Simulation summary

r²SCAN+rVV10 gives a gain peak (mostly the B-O stretch of O bonded to B and Hf) in the infrared difference spectrum (after less before, reacting groups only, field normal to the surface, 20 cm-1 line width) of the step B-O-H* + HfCl4 → B-O-HfCl3* + HCl (earlier: BCl3 binds at O-H and loses Cl as HCl, then H2O replaces the grafted group's Cl with OH, releasing HCl (twice)) on OH-terminated α-cristobalite SiO2(101) with 4.9 single Si-OH groups per nm² (in-plane cell area of 1.6 nm²) (remark: not checked against measurements; the product may have lower forms) an infrared intensity gained (per cell, as that of one line of the same height) of 63 km/mol.

r²SCAN+rVV10 gives a gain peak (mostly the Sn-H stretch of SnH bonded to three Si) in the infrared difference spectrum (after less before, reacting groups only, field normal to the surface, 20 cm-1 line width) of the step AsH3(g) → AsH2* + H* (at the two atoms of one dimer (bare Si and bare Sn)) on (2×1) reconstruction of clean Si(001) (in-plane cell area of 2.4 nm²) (remark: not checked against measurements; the product may have lower forms) an infrared intensity gained (per cell, as that of one line of the same height) of 33 km/mol.